Computed values

compound, space group, theory, result
Mg2NiAu, P4/mmm, r2SCAN, electronic density of states N(E_F) with SO coupling 0.43 per eV per atom
FrZr2S4 (francium zirconium sulfide), P2/m, r²SCAN+rVV10, electronic density of states N(E_F) with SO coupling 0.37 per eV per atom
intermetallic MgNiIrIn, F-43m, r2SCAN, electronic density of states N(E_F) with SO coupling 0.37 per eV per atom
CuIrRhMg3Y3, P-6, r2SCAN, electronic density of states N(E_F) with SO coupling 0.64 per eV per atom; cohesive energy per atom with spin-orbit coupling (SOC) 4.18 eV atom⁻¹
Cs2RbSnSb2 (cesium rubidium tin antimonide), Ibam, r²SCAN+rVV10, electronic density of states N(E_F) with SO coupling 0.36 per eV per atom
intermetallic La5AuGa4Al15, I4mm, r2SCAN, electronic density of states N(E_F) with SO coupling 0.54 per eV per atom
intermetallic Mn3Pt4Ga, I4/mmm, r2SCAN, electronic density of states N(E_F) with SO coupling 0.20 per eV per atom
EuPt2As2, P4/nmm, r2SCAN, electronic density of states N(E_F) with SO coupling 0.84 per eV per atom
CuPt-ordered GaInSb2, R3m, r²SCAN+rVV10, electronic density of states N(E_F) with SO coupling 0.00 per eV per atom
intermetallic Mn2Pt9Sn, P4/mmm, r2SCAN, electronic density of states N(E_F) with SO coupling 0.70 per eV per atom
intermetallic PdAu6Zn8, R-3, r2SCAN, electronic density of states N(E_F) with SO coupling 0.32 per eV per atom
intermetallic MgIr2Zn, C2/m, r2SCAN, electronic density of states N(E_F) with SO coupling 0.43 per eV per atom; cohesive energy per atom with spin-orbit coupling (SOC) 4.24 eV atom⁻¹
intermetallic HfCoRhCu, Pmmm, r2SCAN, electronic density of states N(E_F) with SO coupling 0.38 per eV per atom; cohesive energy per atom with spin-orbit coupling (SOC) 5.36 eV atom⁻¹
Ba2NiBiN (barium nickel bismuth nitride), P4/mmm, r²SCAN+rVV10, electronic density of states N(E_F) with SO coupling 0.36 per eV per atom
intermetallic SrCa2Pd3Pt6, R-3m, r2SCAN, electronic density of states N(E_F) with SO coupling 0.57 per eV per atom
Ni3Pt2Sn4, P3m1, r2SCAN, electronic density of states N(E_F) with SO coupling 0.43 per eV per atom
Ba2Au4SnGe3, P-4m2, r2SCAN, electronic density of states N(E_F) with SO coupling 0.41 per eV per atom
intermetallic La2Pt2Zn3, C2/m, r2SCAN, electronic density of states N(E_F) with SO coupling 0.45 per eV per atom; cohesive energy per atom with spin-orbit coupling (SOC) 4.01 eV atom⁻¹
intermetallic Sr2Pt2In3Sn, Cm, r2SCAN, electronic density of states N(E_F) with SO coupling 0.39 per eV per atom
intermetallic La2Au5Sn3, C2/c, r2SCAN, electronic density of states N(E_F) with SO coupling 0.45 per eV per atom
Sr2LaNp3N8 (strontium lanthanum neptunium nitride), Cm, r2SCAN, electronic density of states N(E_F) with SO coupling 0.10 per eV per atom
intermetallic Co2Rh3Pt2, Cmmm, r2SCAN, electronic density of states N(E_F) with SO coupling 1.00 per eV per atom; cohesive energy per atom with spin-orbit coupling (SOC) 5.04 eV atom⁻¹
intermetallic Y3Pd4Sn, Pm, r2SCAN, electronic density of states N(E_F) with SO coupling 0.52 per eV per atom
intermetallic Mg2AgAu4Al, R-3m, r2SCAN, electronic density of states N(E_F) with SO coupling 0.26 per eV per atom